First-principles data

Task: estimate the ωB97M-V/SMD//B3LYP-D4 with no outer waters result for the aqueous species Hf(NH2O)(OH)(H2O)5²⁺ (distorted dodecahedral, singlet, ligand bound by 1 O on N and 1 amine N; ligand, in any protonation state: hydroxylamine).
Answer: Wiberg bond order from Hf to the ligand's O on N 0.68, Hf–N(amine) Wiberg bond index 0.43, Hf–hydroxido Wiberg BO 0.84, lowest Hf–OH2 Wiberg bond index 0.31 and WBI_max(Hf–OH₂) 0.37

Q: What does PBEsol ΔSCF on r²SCAN geometries give for an O atom (bonded to 2 Hf at 1.99 to 2.01 Å and 1 Ti at 2.36 Å; 2.0 Å from the defect's centre; 2.3 Å into the monoclinic HfO2(010) from the electrode's outer plane) at an O vacancy (4.2 Å into the monoclinic HfO2(010) from the electrode's outer plane) in a stack of metal-insulator-metal stack of monoclinic (010) HfO2 with (001) TiN electrodes (remark: atoms' shifts narrowly missed their lab check; one small model of the interface; the stack has a lower, rebuilt form; atoms move off their sites; the oxide's binding energies are probably too high)?
A: The O 1s CEBE (zero at E_F, scale calibrated to one measured line) is 531.03 eV.

Task: estimate the HSE06 ΔSCF on r²SCAN+rVV10 geometries result for a Si atom (bonded to 3 H and N; one of 2 alike) of intact adsorbed trisilylamine on a-InGaZnO4 functionalized with OH at 6.9 groups/nm² (adsorbate coverage of 0.86 per nm²) (remark: its lab check passed, but had no case like this; one small patch, and a learned potential made the glass; the surface is metastable, as it has a lower form; at best metastable, as a reacted form is lower).
Answer: BE(Si 2p3/2) relative to E_vac of the surface prior to adsorption (single-line experimental calibration) 105.92 eV

Q: What does r²SCAN ΔSCF on r²SCAN+rVV10 geometries give for an N atom (in C6H19N3Si; bonded to 2 C and Si, and to Ir of the surface) of reacted SiH(NMe2)3 (rearranged) on Ir(111)-(2×2) with 0.25 ML of O in fcc sites (adsorbate coverage of 0.98 per nm²) (remark: not checked against measurements; other products may be lower)?
A: The N 1s core-electron binding energy shift (ΔCEBE) from N attached to 2 C and one Si in gaseous (Me2N)3SiH, with the substrate's pre-adsorption work function φ added is 1.30 eV, the initial-state part of the N 1s shift (relative to N bonded to 2 C and Si in gaseous SiH(NMe2)3, after adding the adsorbate-free surface's work function) is 3.90 eV and the final-state (screening) part of the N 1s shift (relative to N bonded to 2 C and Si in gaseous SiH(NMe2)3, after adding the adsorbate-free surface's work function) is -2.60 eV.